Simulation summary

When an O atom (neighbours Ga at 1.82 Å (which has 4 O), Zn at 2.02 Å (5 O), In at 2.08 Å (5 O); 2.38 Å from the defect) at an O vacancy (charge +2; the missing O was bonded to 1 In and 2 Ga; nearest metals In at 2.3 Å, Ga at 2.5 Å, Zn at 2.9 Å, Ga at 3.1 Å and Ga at 3.5 Å) in amorphous InGaZnO4 of low density (5.53 g/cm³) (1 eV broadening, energy scale calibrated to ZnO's measured peak) is calculated with r2SCAN with a full core hole (remark: not checked against measurements; a learned potential made the glass), the peak cross-section of the O K-edge absorption (1st of 2 peaks) is 0.99 Mb and the peak cross-section of the O K-edge absorption (2nd of 2 peaks) is 0.84 Mb.